Calculated properties

ordered In₀.₂Ga₀.₈Sb (#160) was studied in r²SCAN+rVV10, where its crystallographic density Dx equals 5.61 g/cm3, its formation energy with respect to competing phases equals 15 meV per atom and its energy of cohesion equals 3.07 eV atom⁻¹.
Within r2SCAN, PdGa24B7N32 (P1) is found to have a volume per atom of 10.3 Å3/atom.